DFT results

| Crystal | Symmetry | Case | Theory | EA [eV] |
|---|---|---|---|---|
| ordered InSe0.5S0.5 | P-3m1, no. 164 | ultrathin sheet, 2 layers thick | PBE+D3(BJ) | 4.8 |
| PbI2 | - | Pb-site Tl in a sheet, substitution level 1/12 | LDA | 5.6 |
| anhydrite II (CaSO4) | - | (100) surface plane, 10.5 Å thick film | LDA | 2.1 |
| tetradymite-type Sb2SeTe2 | R-3m, no. 166 | ultrathin sheet, 1L | LDA | 4.5 |